{"formula": "orthorhombic ordered Cs0.5Rb1.5PBr5", "sg": "Pmm2", "case": "on the lattice of CsRb3P2Cl10", "xc": "PBEsol", "G_VRH [GPa]": 10.90, "Hill-averaged Young's modulus [GPa]": 28.53, "ν (Hill average)": 0.309, "longitudinal sound speed in the polycrystalline material [km/s]": 3.041, "S-wave velocity of the polycrystalline material [km/s]": 1.598}
{"formula": "monoclinic MnHf2Te4", "sg": "C2/m", "xc": "SevenNet-l3i5 (machine-learned potential)", "volume per atom [A^3/atom]": 27}
{"formula": "tetragonal CuCaCl4", "sg": "I4/mcm", "xc": "HSE06", "magnetic moment [μB/atom]": 0.2}
{"formula": "hexagonal InScS2", "sg": "P6_3/mmc", "case": "+1% biaxial strain in the (10-10) plane", "xc": "r2SCAN", "CBM effective mass [m0]": 0.43}
{"formula": "monoclinic Au2AgPd4", "sg": "C2/m", "xc": "PBEsol", "average DOS within approximately ±0.4 eV of the Fermi level [states/eV per atom]": 1.066, "energy relative to the C2/c ordering [meV per atom]": -0.194}
{"formula": "rhombohedral HfMg2GeO6", "sg": "R3", "case": "+1.2% uniaxial strain along [0001]", "xc": "HSE06", "average lateral strain [%]": -0.210}
{"formula": "tetragonal Cd6ZnBa", "sg": "P4/mmm", "xc": "mTASK", "average DOS within approximately ±0.2 eV of the Fermi level [states/eV per atom]": 0.370}
{"formula": "cubic potassium metaniobate (KNbO3)", "sg": "Pm-3m", "case": "+1% uniaxial strain along [001]", "xc": "HSE06", "mass density [g/cm³]": 4.709, "nearest-neighbor distance averaged over all atoms [Å]": 2.156, "min. O–1NN distance [Å]": 1.987, "longest O bond length in the first coordination shell [Å]": 2.010, "average lateral strain [%]": -0.165, "lab value": "unstrained KNbO3 (cubic perovskite, Pm-3m): density 4.634 g/cm³ (calculated from crystal structure)"}
{"formula": "tetragonal Cu2Ga2Sr3O5Se2", "sg": "I4/mmm", "case": "+1% uniaxial strain along [100], other dimensions held", "xc": "BEEF-vdW", "strain energy [meV per atom]": 0.517, "applied uniaxial stress (σ > 0 for tension) [GPa]": 1.232}
{"formula": "tetragonal NiRuVHf", "sg": "P4mm", "case": "on the lattice of HfTiRuNi", "xc": "TASK", "remark": "doubtful", "magnetic moment [μB/atom]": 0.6}
{"formula": "HfTiGe", "sg": "P-62m", "xc": "PET-MAD-S 1.6 (machine-learned potential)", "lowest optical-branch frequency at the BZ center (negative for an imaginary mode) [cm⁻¹]": 93.81}
{"formula": "rhombohedral Re6Fe7", "sg": "R-3m", "xc": "PET-OMat-S (machine-learned potential)", "incompressibility [GPa]": 258}